Relaxed structures from a DFT study of the reaction InCH3(g) + H* → InH(CH3)* (insertion in a surface bond) at a surface In atom on H-covered InN(0001)

They can include metastable forms and reference structures, such as a clean host or a free molecule. Learned potentials proposed many of the starting structures, and made any amorphous part.

A slab (B3CF9H21In49N48), relaxed in r2SCAN+rVV10 with the first 45 atoms held:
131
Lattice="12.2549 0 0 -6.1275 10.6131 0 0 0 30" pbc="T T F"
F 3.507 1.156 6
F 9.5 2.459 6
F -0.753 3.46 6
F -2.62 4.693 6
F 3.373 5.997 6
F 5.375 6.998 6
F 3.507 8.231 6
F -2.754 9.535 6
F -0.753 10.536 6
B 4.085 0 6.457
B -2.042 3.538 6.457
B 4.085 7.075 6.457
H 10.213 0 6.987
H 1.021 1.769 6.987
H 7.149 1.769 6.987
H 4.085 3.538 6.987
H 1.021 5.307 6.987
H 7.149 5.307 6.987
H -2.043 7.075 6.987
H -5.106 8.844 6.987
H 1.021 8.844 6.987
N 4.085 0 7.997
N 10.213 0 7.997
N 1.021 1.769 7.997
N 7.149 1.769 7.997
N -2.042 3.538 7.997
N 4.085 3.538 7.997
N 1.021 5.307 7.997
N 7.149 5.307 7.997
N -2.043 7.075 7.997
N 4.085 7.075 7.997
N -5.106 8.844 7.997
N 1.021 8.844 7.997
In 2.042 0 8.685
In 8.17 0 8.685
In -1.021 1.769 8.685
In 5.106 1.769 8.685
In 2.042 3.538 8.685
In 8.17 3.538 8.685
In -1.021 5.307 8.685
In 5.106 5.307 8.685
In -4.085 7.075 8.685
In 2.042 7.075 8.685
In -1.021 8.844 8.685
In 5.106 8.844 8.685
N 2.029 0 10.835
N 8.169 0 10.829
N 5.108 1.779 10.839
N 2.039 3.535 10.828
N 8.169 3.54 10.85
N -1.019 5.307 10.849
N 5.109 5.306 10.849
N 2.041 7.073 10.849
N 8.166 7.078 10.828
N -1.019 8.834 10.839
N -1.013 1.769 10.851
N 5.114 8.844 10.851
In 4.078 0 11.519
In 10.216 0 11.536
In 7.145 1.77 11.545
In 4.079 3.54 11.546
In 1.023 5.302 11.55
In 7.151 5.311 11.55
In -2.048 7.074 11.546
In 1.018 8.843 11.545
In 1.03 1.764 11.564
In -2.041 3.536 11.562
In 4.086 7.076 11.562
In -5.098 8.848 11.564
N 4.072 0 13.667
N 10.214 0 13.684
N 1.045 1.763 13.714
N 7.141 1.762 13.694
N 4.065 3.538 13.689
N 1.026 5.298 13.702
N 7.154 5.315 13.702
N -2.063 7.075 13.688
N -5.082 8.85 13.714
N 1.014 8.851 13.694
N -2.041 3.535 13.756
N 4.086 7.078 13.755
In 8.177 0 14.397
In -0.989 1.734 14.392
In 5.083 1.762 14.384
In 8.132 3.534 14.389
In -1.008 5.347 14.394
In 5.12 5.266 14.394
In 2.005 7.079 14.389
In -1.045 8.851 14.384
In 5.139 8.879 14.392
In 2.065 0 14.463
In 2.042 3.536 14.459
In -4.086 7.077 14.459
N 8.185 0 16.533
N 5.08 1.788 16.505
N -1.047 8.825 16.504
N 2.062 0 16.61
N -0.995 1.725 16.567
N 2.037 3.546 16.588
N 8.134 3.53 16.588
N -1.004 5.335 16.569
N 5.124 5.278 16.569
N 2.007 7.083 16.588
N 8.164 7.066 16.588
N 5.132 8.887 16.567
In -2.029 3.528 16.887
In 4.098 7.085 16.887
In 7.103 1.737 17.231
In 0.976 8.876 17.231
In 4.1 0 17.348
In 10.194 0 17.393
In 1.052 1.769 17.407
In 4.072 3.515 17.374
In 1.026 5.279 17.414
In 7.153 5.334 17.414
In -2.055 7.098 17.373
In -5.076 8.844 17.408
H 6.893 1.414 19.043
H 0.768 9.195 19.042
H 10.122 0.001 19.128
H 0.973 1.793 19.141
H 4.164 3.481 19.112
H 7.14 5.218 19.145
H 1.013 5.395 19.145
H -1.963 7.133 19.112
H 7.1 8.82 19.141
In -0.608 10.609 19.746
C -0.143 10.595 21.85
H 7.061 0.054 21.986
H 5.49 0.827 22.327
H -0.511 9.665 22.281

A slab (B3CF9H21In49N48), relaxed in r2SCAN+rVV10 with the first 45 atoms held:
131
Lattice="12.2549 0 0 -6.1275 10.6131 0 0 0 30" pbc="T T F"
F 3.507 1.156 6
F 9.5 2.459 6
F -0.753 3.46 6
F -2.62 4.693 6
F 3.373 5.997 6
F 5.375 6.998 6
F 3.507 8.231 6
F -2.754 9.535 6
F -0.753 10.536 6
B 4.085 0 6.457
B -2.042 3.538 6.457
B 4.085 7.075 6.457
H 10.213 0 6.987
H 1.021 1.769 6.987
H 7.149 1.769 6.987
H 4.085 3.538 6.987
H 1.021 5.307 6.987
H 7.149 5.307 6.987
H -2.043 7.075 6.987
H -5.106 8.844 6.987
H 1.021 8.844 6.987
N 4.085 0 7.997
N 10.213 0 7.997
N 1.021 1.769 7.997
N 7.149 1.769 7.997
N -2.042 3.538 7.997
N 4.085 3.538 7.997
N 1.021 5.307 7.997
N 7.149 5.307 7.997
N -2.043 7.075 7.997
N 4.085 7.075 7.997
N -5.106 8.844 7.997
N 1.021 8.844 7.997
In 2.042 0 8.685
In 8.17 0 8.685
In -1.021 1.769 8.685
In 5.106 1.769 8.685
In 2.042 3.538 8.685
In 8.17 3.538 8.685
In -1.021 5.307 8.685
In 5.106 5.307 8.685
In -4.085 7.075 8.685
In 2.042 7.075 8.685
In -1.021 8.844 8.685
In 5.106 8.844 8.685
N 8.17 0 10.828
N 2.043 3.538 10.841
N -4.085 7.075 10.827
N 5.112 1.768 10.853
N 11.23 1.764 10.853
N 8.164 3.537 10.851
N -1.025 5.312 10.853
N 5.113 5.307 10.854
N 2.04 7.081 10.853
N -1.018 8.839 10.851
N 5.108 8.849 10.851
N -4.088 10.607 10.853
In 1.017 1.761 11.535
In 7.156 1.764 11.546
In 4.094 3.537 11.536
In 10.208 3.538 11.55
In 1.016 5.314 11.536
In 7.157 5.311 11.546
In -2.05 7.08 11.546
In 7.149 8.835 11.546
In 1.021 8.853 11.546
In -2.04 10.609 11.55
In 4.077 10.609 11.546
In 4.086 7.078 11.55
N 1.015 1.757 13.708
N 7.166 1.754 13.705
N 4.099 3.537 13.708
N 1.014 5.318 13.708
N 7.165 5.322 13.706
N -2.063 7.083 13.705
N 7.154 8.823 13.705
N 1.026 8.866 13.706
N 4.065 10.607 13.705
N 10.202 3.538 13.755
N 4.089 7.083 13.756
N -2.037 10.605 13.755
In 2.042 3.537 14.323
In 11.225 1.739 14.373
In 5.138 1.776 14.373
In 8.128 3.538 14.4
In -1.031 5.338 14.374
In 5.138 5.298 14.373
In 2.019 7.098 14.373
In -1 8.808 14.4
In 5.127 8.881 14.398
In -4.106 10.59 14.372
In 8.17 0.001 14.467
In -4.085 7.075 14.467
N 2.043 3.538 16.495
N 11.227 1.731 16.588
N 5.143 1.779 16.589
N 8.12 3.537 16.586
N -1.03 5.343 16.589
N 5.142 5.292 16.589
N 2.011 7.1 16.59
N 8.169 7.073 16.608
N -0.996 8.8 16.586
N 5.129 8.884 16.584
N -4.114 10.587 16.588
N 2.042 10.611 16.608
In 10.19 3.536 16.937
In 4.095 7.093 16.931
In -2.032 10.593 16.936
In 1.025 1.773 17.149
In 4.081 3.535 17.149
In 1.022 5.301 17.15
In 7.181 1.75 17.431
In 7.179 5.322 17.431
In -2.074 7.093 17.43
In 7.147 8.807 17.429
In 1.02 8.88 17.431
In 4.055 10.593 17.429
H 1.241 2.141 19.1
H 3.654 3.54 19.102
H 1.231 4.931 19.103
H 10.269 0.026 19.168
H 7.106 1.797 19.171
H 7.096 5.279 19.17
H -1.993 7.053 19.17
H 1.023 8.797 19.171
H -5.111 8.906 19.168
In 2.043 3.538 20.046
C 2.035 3.527 22.198
H 1.086 3.127 22.549
H 2.852 2.903 22.557
H 2.162 4.544 22.561
